formula & case & method & remark & maximum total electron-impact ionization cross section [Å²] & energy of the electron-impact ionisation cross-section maximum [eV] \\
\hline
gaseous InMeI2 & name: diiodo(methyl)indium & binary-encounter-Bethe (BEB) theory on Hartree-Fock orbitals with an ωB97M-V threshold & not checked against measurements & 17.0 & 60 \\
gaseous Al(CF3)2 & name: bis(trifluoromethyl)aluminium & binary-encounter-Bethe (BEB) theory on Hartree-Fock orbitals with an ωB97M-V threshold & not checked against measurements & 10.8 & 112 \\
gaseous Au(CNMe) & name: (methyl isocyanide)gold & binary-encounter-Bethe (BEB) theory on Hartree-Fock orbitals with an ωB97M-V threshold & not checked against measurements; Hartree-Fock's electronic state may differ from DFT's & 12.4 & 75 \\
gaseous SnCl2(NMe2)2 & name: dichlorobis(dimethylamido)tin & binary-encounter-Bethe (BEB) theory on Hartree-Fock orbitals with an ωB97M-V threshold & not checked against measurements & 24.2 & 74 \\
gaseous MoCl2(OH) & name: dichloro(hydroxo)molybdenum & binary-encounter-Bethe (BEB) theory on Hartree-Fock orbitals with an ωB97M-V threshold & not checked against measurements; Hartree-Fock's electronic state may differ from DFT's & 12.0 & 77 \\
gaseous AlH(NMe3) & name: hydrido(trimethylamine)aluminium & binary-encounter-Bethe (BEB) theory on Hartree-Fock orbitals with an ωB97M-V threshold & not checked against measurements & 14.8 & 64 \\
gaseous Ir(Me-amd)(C2H4)2 & name: (N,N'-dimethylacetamidinato)bis(ethylene)iridium & binary-encounter-Bethe (BEB) theory on Hartree-Fock orbitals with an ωB97M-V threshold & not checked against measurements; Hartree-Fock's electronic state may differ from DFT's & 31.6 & 74 \\
gaseous GeMe(NMe2) & name: (dimethylamido)(methyl)germanium & binary-encounter-Bethe (BEB) theory on Hartree-Fock orbitals with an ωB97M-V threshold & not checked against measurements & 14.5 & 69 \\
gaseous PH2(SiH3) & name: (silyl)phosphine & binary-encounter-Bethe (BEB) theory on Hartree-Fock orbitals with an ωB97M-V threshold & not checked against measurements & 8.84 & 60 \\
gaseous SiClI & name: chloroiodosilylene & binary-encounter-Bethe (BEB) theory on Hartree-Fock orbitals with an ωB97M-V threshold & not checked against measurements & 11.7 & 58 \\
gaseous BMe3(AsH3) & name: (arsine)trimethylboron & binary-encounter-Bethe (BEB) theory on Hartree-Fock orbitals with an ωB97M-V threshold & not checked against measurements & 15.9 & 68 \\
gaseous SiFCl2Br & name: bromodichlorofluorosilane & binary-encounter-Bethe (BEB) theory on Hartree-Fock orbitals with an ωB97M-V threshold & not checked against measurements & 12.3 & 75 \\